We ran r2SCAN on rhombohedral Fe2Sb3 [R-3c] and found that its net magnetization is 0.0 μ_B/atom.
When cubic Tl2ZnMnF6 [Fm-3m] is calculated with HSE06, the highest Mn on-site moment magnitude within atom-centered spheres is 4.29 μ_B.
When monoclinic Rb3K2NpO6 [C2/m] is calculated with r2SCAN, the energy separation between the two highest valence bands is 0.00 eV.
When hexagonal Y3RhPt2Sn3 [P-62m] is calculated with r2SCAN, the λ_dip (reflectance) is 460 nm and the reflectivity at the dip is 44 %.
We ran r2SCAN+rVV10 on tetragonal SrAg2SeS [I4cm] and found that its calculated VBM–CBM gap is 1.2 eV.
When tetragonal ZrMn2Ni9 [P4/mmm] is calculated with r2SCAN, the shear modulus of elasticity is 90.3 GPa, the E is 233 GPa, the Poisson ratio (ν) is 0.29, the mass density is 8.57 g/cm^3, the K is 182 GPa and the universal anisotropic index is 0.63.
When orthorhombic Sc3GaS6 [Cmc21] is calculated with r2SCAN, the energy separation between the two highest valence bands is 0.18 eV.
We ran r2SCAN with spin–orbit coupling on triclinic C11H13NO3 [P-1] and found that its energy separation of the spin-split valence bands is 0.00 meV, its coefficient α of the SOC-induced valence-band spin splitting is 0.00 eV Å, its CB spin splitting is 0.00 meV and its k-linear conduction-band spin-splitting coefficient is 0.00 eV Å.
We ran r2SCAN on tetragonal LaNi2Cu4 [I4/mmm] and found that its electric field gradient V_zz at La is -3.36 ×10²¹ V/m², its La-site field-gradient asymmetry parameter is 0.00, its La quadrupolar coupling magnitude is 16.7 MHz, its highest nuclear quadrupole resonance frequency of lanthanum is 3.59 MHz, its electric field gradient V_zz at Ni is -0.69 ×10²¹ V/m² and its Ni-site field-gradient asymmetry parameter is 0.00.
We ran r2SCAN+rVV10 on orthorhombic CuTiSn2S5 [Cmc21] and found that its calculated VBM–CBM gap is 0.0 eV.
We ran r2SCAN on Ta6Al7 [R-3m] and found that its lightness (L*) is 79, its CIELAB a* is 0.00, its b* value is 2 and its CIELAB chroma is 2.
We ran r2SCAN on rhombohedral LaPdCuAl [R3m] and found that its Cu 3d orbital occupancy per atom is 9.7, its Cu 3d-band center vs. E_F (occupied states) is -3.29 eV, its Al 3p orbital occupancy per atom is 2.4 and its Al 3p-band center vs. E_F (occupied states) is -2.56 eV.
When tetragonal VPd6Te [P4/mmm] is calculated with r2SCAN, the C11 is 218 GPa, the C12 is 136 GPa, the C13 is 128 GPa, the C33 is 203 GPa, the C44 is 39.2 GPa and the C66 is 71.8 GPa.
We ran r2SCAN+rVV10 on NiAuTe4 [P2/m] and found that its net magnetization is 0.1 μ_B/atom.
We ran r2SCAN+rVV10 on monoclinic Na2BiNpSe4 [P2/m] and found that its electron DOS mass m_de is 0.64 m_0, its effective density of states for electrons at T = 300 K is 1.3e+19 cm^-3, its E(next same-spin CB) − E(lowest CB) is 0.08 eV, its m_h* is 1.3 m_0, its valence-band density-of-states effective mass is 3.2 m_0 and its effective density of states in the valence band at 300 K is 1.4e+20 cm^-3.
We ran r2SCAN+rVV10 on triclinic Ba2YGaS5 [P-1] and found that its compression modulus is 43 GPa.
We ran r2SCAN on monoclinic Sc(Se2O6)(SeO3) [Cc] and found that its electric field gradient V_zz at Sc is 1.66 ×10²¹ V/m², its Sc-site field-gradient asymmetry parameter is 0.54, its Sc quadrupolar coupling magnitude is 8.82 MHz and its highest nuclear quadrupole resonance frequency of scandium is 1.83 MHz.
When tetragonal VFe6Si [P4/mmm] is calculated with r2SCAN, the absorptive part of the interband relative permittivity at 0.5 eV is 34, the absorptive part of the interband relative permittivity at 0.75 eV is 45, the absorptive part of the interband relative permittivity at 1 eV is 58, the absorptive part of the interband relative permittivity at 1.25 eV is 44, the absorptive part of the interband relative permittivity at 1.5 eV is 30 and the absorptive part of the interband relative permittivity at 2 eV is 28.
When cubic cadmium polonide [F-43m] is calculated with r2SCAN+rVV10, the electronic DOS at the Fermi energy is 0.002 per eV per atom.
When RbKBeI4 [P21/m] is calculated with HSE06, the calculated E_g^dir is 4.95 eV, the calculated electronic band gap E_g with SOC included is 4.67 eV and the calculated lowest direct energy gap with spin–orbit effects is 4.67 eV.
We ran r2SCAN on orthorhombic CoPdPt [Cmcm] and found that its compression modulus is 213 GPa.
We ran r2SCAN+U shifted to the HSE06 gap on monoclinic CeZnB5O10 [P21/c] and found that its zero-frequency electronic refractive index is 1.70, its ε_inf is 2.89, its refractive index at 589 nm is 1.71, its Δn(λ → ∞) is 0.032, its Δn at 589 nm is 0.032 and its Abbe's number is 92.
We ran r2SCAN+U on monoclinic KIn2PuCl6 [C2] and found that its abs(m_spin) on Pu (SOC) is 4.55 μ_B and its spin contribution to the total magnetic moment with SOC is 4.85 μB per formula unit.
We ran r2SCAN on Ti10Sn3Sb3 [P-62m] and found that its magnetization is 0.090 T and its spin polarization P at the Fermi energy is -1 %.